Computed values

HSE06 on r2SCAN+rVV10 geometries gives polar Pca2₁ Hf₀.₅Zr₀.₅O₂ containing Y on 12.5% of cation sites together with compensating O-site vacancies on 3.12% of O sites ((001) layer under equibiaxial strain of -2%, one Hf₁₄Zr₁₄Y₄O₆₂ special quasi-random cell, domain-wall-free polarization reversal through the tetragonal phase) (remark: not checked against measurements; the reversed state isn't stable) a barrier for reaching the tetragonal structure of 14.4 meV per formula unit. DFT (PBEsol) gives oxygen diffusion along the CSL heterointerface of Cu(111) and N-terminated TaN(0001) in the WC structure (4:3 supercell match, relative rotation 30°, with the strain (-0.6% and -0.6%) applied to TaN) (remark: the same calculation in r2SCAN missed its lab check; an idealized interface) an E_seg relative to the most stable bulk Cu site (negative = bound) of -0.26 eV. ωB97M-V/SMD//B3LYP-D4 gives the aqueous cleavage of the Si-O bond of SiF3-OSiH3 (a cluster model of SiO2) by HF2⁻ (2 further explicit waters, etchant at 1 mol/L, associative path) (remark: this method missed its lab check; rough, as its top isn't a saddle) a gas-phase electronic energy term in the Gibbs free energy barrier ΔG‡ at 25 °C of -44.5 kJ/mol, a continuum solvation contribution to the Gibbs energy of activation at 25 °C of 19.6 kJ/mol, a vibrational zero-point term in the activation Gibbs energy at T = 25 °C of 3.0 kJ/mol, a thermal enthalpy term in the activation free energy at 25 °C of 2.4 kJ/mol and an activation entropy term −TΔS‡ at 25 °C of 45.7 kJ/mol. optB88-vdW//rev-vdW-DF2 predicts that Ir(cyclo[C(CH2)CHCHCHCH]) adsorbed on Ir(211) precovered with 3.7 O per nm² (1.09 nm² cell) (remark: the same calculation in rev-vdW-DF2 missed its lab check on clean surfaces) has a reaction energy of formation from solid iridium, gaseous CH₄ and gaseous H₂ of 4.92 eV. DFT (r2SCAN) gives Sc diffusion via vacancies in orthorhombic titanium disilicide (Fddd) (replacing titanium, with a titanium-site vacancy as its partner, axes labelled in order of increasing length a, b, c) (remark: not checked against measurements) a solute–vacancy binding energy (positive = attractive) of 0.12 eV. HSE06 on r2SCAN geometries gives an O atom (bonded to 3 In and 1 Zn; 3.50 Å from the defect) at an O vacancy holding one H (charge +1; as H on metal; the missing O was bonded to 3 In and 1 Zn; nearest metals Zn at 1.8 Å, In at 2.2 Å, In at 2.3 Å, In at 2.8 Å and In at 2.9 Å) in amorphous InZnO_x (In/Zn = 1/1) (remark: such values missed their lab check; a learned potential made the glass) a NQCC C_Q for ¹⁷O of 3.42 MHz. DFT (r2SCAN) predicts that Hf on Si's site next to Mg on Si's site in β-Si3N4 (P63/m) (net spin 0 μB at charge 0 and 1 μB at charge -1) (remark: one vibration describes it poorly; from an extrapolated curve; such values missed their lab check) has a dimensionless Huang–Rhys coupling constant S for the defect relaxing in charge state 0 from its charge -1 geometry of 16. rev-vdW-DF2 on r2SCAN+rVV10 geometries gives the reaction Si-O + H2 → Si-H + H-O of one molecule with one Si-O bond in amorphous Hf2Si2O5N2 (at one 1.63 Å bond picked for a low product, with the attacked Si bonded to 1 O and 3 N, and the leaving O to 1 Si and 2 Hf at angles of 123° and 126° to the bond) (remark: barely checked against measurements; a learned potential made the glass; probably about 0.2 eV too low, to judge by coupled cluster on molecules; the search is unsure in glasses with a metal; the highest of 2 saddles; a higher saddle may lie on the way) a transition state energy ETS (referenced to the free gas and pristine glass) of 3.40 eV and a reaction barrier measured from the molecule's most stable state beside the bond of 3.56 eV. transition-state theory on rev-vdW-DF2//r2SCAN+rVV10 gives the etch step (*NH)2(*O)SiF + H(g) → (*NH)2SiHF + *O• (H• breaking the Si-O back bond, from the Si side; NH in place of two of the site's O neighbours) on (101) surface of α-cristobalite SiO₂ with a single-silanol density of 4.9 nm⁻² (in-plane cell area of 1.63 nm²) (remark: r2SCAN+rVV10 missed its lab check on barriers; a lower path may exist; semilocal DFT tends to lower or remove radicals' barriers; the saddle may be that of another motion) a log10 reaction rate (s⁻¹ per free site, from gas, 1 Torr, 25 °C) of -29.2, a log10 reaction rate (s⁻¹ per free site, from gas, 1 Torr, 250 °C) of -14.5 and a log10 reaction rate (s⁻¹ per free site, from gas, 1 Torr, 600 °C) of -6.8. HSE06 ΔSCF on r2SCAN+rVV10 geometries gives a Cl atom (bonded to Al of the surface) of reacted BCl3 (split into BCl2 (on Al and O) and Cl (on Al)) on clean amorphous Al₂O₃ (0.90 nm⁻² coverage) (remark: not checked against measurements; one small patch, and a learned potential made the glass; other products may be lower) a Cl 2p3/2 XPS chemical shift referenced to the Cl atom bonded to B in the free BCl₃ molecule of -2.61 eV. RPBE on rescaled r2SCAN geometries predicts that cleavage through a sheet of Sc on Rh sites in the (111) plane of Rh (Fm-3m) (4.0 Sc per nm² or 1 per 4 primitive cells of the plane, neutral cell, cut between atomic planes 2.19 Å apart) (remark: the same calculation in r2SCAN missed its lab check; may be of another magnetic state) has a segregation energy per Sc atom from the bulk to the relaxed fracture surface (negative for an embrittler) of -0.17 eV and a change in relaxed work of separation ΔW_sep/W_sep,0 relative to the pure crystal of -2.9 %. RPBE//rev-vdW-DF2 predicts that the reaction HCOOH* → COOH* + H* on Mo(110) precovered with 2.3 acac per nm² (1.75 nm² cell, acac: acetylacetonate) (remark: the layer has a lower arrangement that the search missed; the saddle is mainly another motion than the bond's breaking; the clean surface's cell may differ in width) has an ETS(covered) − ETS(clean), both relative to the gas phase of 0.53 eV. PBEsol on rescaled r2SCAN geometries gives an isolated 2.23 nm thick (0001) slab of hexagonal rhenium (P6₃/mmc) (thickness of 10 atomic planes) a density of states at the Fermi level of 0.677 states/(eV atom). rev-vdW-DF2 gives CH3 adsorbed on Al-terminated θ-CuAl2(001) precovered with 2.2 hfac per nm² (1.83 nm² cell, hfac: hexafluoroacetylacetonate) (remark: the surface itself rearranges; the layer rearranges into a lower form than its reference; the search may have missed a lower arrangement of the layer) a net atoms-in-molecules (AIM) charge of the adsorbate of -0.66 e, a work function change upon adsorption, ΔΦ of 0.00 eV and a top harmonic vibrational frequency of the adsorbed species of 3042 cm-1. DD-PBE0 on HSE06 geometries gives Ga-site W in monoclinic indium gallium zinc oxide (P2/m) (Ga and Zn ordered in rows, charge +1, spin 1, about Cs symmetry, nucleus: Ga with 5 O at 1.86 to 2.17 Å, 3.36 Å from the atom with the most spin, mean of 2 alike) a site spin magnetisation (Voronoi-cell integration) of 0.003 electrons. ωB97M-V/SMD//B3LYP-D4 with no outer waters predicts that the aqueous conversion of [Sb(C4H4O6)(OH)4]⁻ (octahedral, singlet, ligand bound by 1 alcohol O and 1 carboxyl O, protonated at alcohol O and carboxyl O) to [Sb(C4H3O6)(OH)3]⁻ (octahedral, singlet, ligand bound by 1 alcohol O and 2 carboxyl O, protonated at alcohol O) (balanced by liquid water; ligand, in any protonation state: L-tartrate) (remark: not checked against measurements) has a standard free energy change ΔG° at 25 °C of -2.4 kJ/mol. hybrid DFT (HSE06) predicts that Hf-site W paired with Hf-site Ca in monoclinic hafnium dioxide (charge +1, spin 1/2, about C1 symmetry, nucleus: Hf with 7 O at 2.04 to 2.20 Å, 2.09 Å from the atom with the most spin) (remark: this charge is never the stable one; the isotropic part lacks core polarization) has a hafnium-177 hyperfine interaction tensor eigenvalue closest to zero of -20.1 MHz, an intermediate-magnitude principal value of the ¹⁷⁷Hf hyperfine tensor of -21.5 MHz and a largest-magnitude principal value of the ¹⁷⁷Hf hyperfine tensor of -23.2 MHz. PBEsol ΔSCF on r2SCAN+rVV10 geometries predicts that a Cl atom (bonded to Mo; one of 2 alike) of intact adsorbed MoO2Cl2 on AlN(0001), with OH on three in four of the top Al atoms and H2O on the rest (coverage 1.00 per nm²) (remark: its lab check passed, but had no case like this; the slab has an unscreened polarization field; the surface is metastable, as it has a lower form; the slab's own field lowers the top's lines by roughly 0.55 eV against the substrate's; less sure, as electrons probably drifted into a level that the hole pulls down) has a Cl 2p3/2 BE (vs. E_vac of the adsorbate-free surface, one-point calibration to experiment) of 203.85 eV. harmonic transition-state theory on rev-vdW-DF2 predicts that the reaction AlI3* → AlI2* + I* on Al-terminated γ-TiAl(110) precovered with 17.5 F per nm² (A = 1.37 nm²) (remark: this method missed its lab check on clean surfaces' barriers; the layer has a lower arrangement that the search missed; the surface itself rearranges; the layer rearranges into a lower form than its reference; the search may have missed a lower arrangement of the layer; may include a further rebuilding of the surface; the path may rise further; any barrier to entering the layer is left out; only an estimate, as no saddle converged; may be too fast, as any rise to the separated fragments isn't counted) has a log10 of the reactive sticking probability at 300 °C, assuming no blocking by the layer of -0.2. hybrid DFT (HSE06) predicts that Au on Ga's site in wurtzite GaN (P63mc) (charge +1, spin 3/2, about C3v symmetry, nucleus: Ga with 4 N at 1.93 to 1.95 Å, 3.24 Å from the atom with the most spin, mean of 6 alike) (remark: the isotropic part lacks core polarization) has a principal value of A(⁶⁹Ga) closest to zero of -17.6 MHz, a middle principal value of A(⁶⁹Ga) by magnitude of -18.9 MHz and a ⁶⁹Ga principal hyperfine coupling constant (largest in magnitude) of -20.2 MHz. rev-vdW-DF2 predicts that the reaction Ru(C6H6)(chd)(g) + 3/2 HCHO(g) → Ru(s) + C6H6(g) + 3 C2H2(g) + 3/2 CO(g) + 5/2 H2(g) (chd: 1,3-cyclohexadiene) (remark: this method missed its lab check, putting depositions too far uphill) has a reaction energy (electronic) of 6.73 eV, a reaction free energy ΔG(T = 200 °C, pi = 1 bar for each gas) of 2.04 eV, a reaction free energy ΔG(T = 300 °C, pi = 1 bar for each gas) of 1.21 eV and a reaction free energy ΔG(T = 400 °C, pi = 1 bar for each gas) of 0.38 eV. transition-state theory on RPBE predicts that a single adatom of W on Cu(111) with one quarter of its top-layer sites taken by Ru (remark: not checked against measurements; the adatom is metastable, as it's lower once it enters or rearranges the surface; the slab's magnetism may be an artefact; the added element's arrangement is assumed; the prefactor is assumed, and may be tenfold off) has an adatom hop rate per path along the easy diffusion direction at 25 °C of 1600 s⁻¹, an adatom hop rate per path along the easy diffusion direction at 100 °C of 170000 s⁻¹, an adatom hop rate per path along the easy diffusion direction at 250 °C of 3.8e+07 s⁻¹ and an adatom hop rate per path along the easy diffusion direction at 400 °C of 8e+08 s⁻¹. DFT (r2SCAN) predicts that an In atom (bonded to 6 O; 3.28 Å from the defect) at interstitial H (charge +1; as a hydroxyl; nearest metals In at 2.5 Å, In at 2.5 Å, In at 2.7 Å, Zn at 3.0 Å and In at 3.3 Å) in non-crystalline In–Ga–Zn oxide with [In]:[Ga]:[Zn] = 2:1:2 (remark: not checked against measurements; a learned potential made the glass; without the cell's charged background, about 0.2 eV higher per unit of positive charge; with the core hole its sign may differ) has an In 1s binding energy shift in the initial-state approximation, relative to the In mean in the pristine film of -0.11 eV and an initial-state indium 1s core-electron binding energy minus that of the same atom without the defect of 0.11 eV. DFT (r2SCAN) gives an O atom (bonded to 1 In and 3 Zn; 3.19 Å from the defect) at an O vacancy holding one H (charge -1; as H on metal; the missing O was bonded to 4 Zn; nearest metals Zn at 1.7 Å, Zn at 1.7 Å, Zn at 1.9 Å, Zn at 2.3 Å and Zn at 3.2 Å) in amorphous InZnO_x (In/Zn = 1/2) (remark: not checked against measurements; a learned potential made the glass; it may ionize in a larger cell; metals trap two of the electrons, and in HSE06 such forms are almost never as stable as charge +1; without the cell's charged background, about 0.2 eV higher per unit of positive charge; with the core hole its sign may differ) an O 1s binding energy shift in the initial-state approximation, relative to the O mean in the pristine film of -0.47 eV and an initial-state oxygen 1s core-electron binding energy minus that of the same atom without the defect of -0.10 eV.